formula & symmetry & functional & density of states within about 0.4 eV of the Fermi level [states/eV per atom] \\
\hline
La4Ni3O8 & I4/mmm, tetragonal & v2-sregTM & 0.239 \\